ferroelectric orthorhombic hafnium oxide, pair made of a Sr substitutional on Hf and a Sr substitutional on Hf, charge 0, spin 1, about C1 symmetry, nucleus: Sr with 8 O at 2.32 to 3.02 Å, part of the defect, 2.32 Å from the atom with the most spin / DD-PBE0 on HSE06 geometries (remark: the electron may be partly the host's own; the isotropic part lacks core polarization) / isotropic ⁸⁷Sr hyperfine coupling constant: -11.2 MHz / dipolar hyperfine coupling constant T of ⁸⁷Sr (A∥ = a<sub>iso</sub> + 2T): -3.42 MHz
antiferrodistortive strontium titanate, Ir substitutional on Ti, charge 0, spin 1/2, about C1 symmetry, nucleus: Sr with 12 O at 2.65 to 2.87 Å, 3.38 Å from the atom with the most spin / HSE06 (remark: some of the distortion may be the host's own; the isotropic part lacks core polarization) / isotropic ⁸⁷Sr hyperfine coupling constant: -0.33 MHz / dipolar hyperfine coupling constant T of ⁸⁷Sr (A∥ = a<sub>iso</sub> + 2T): -0.14 MHz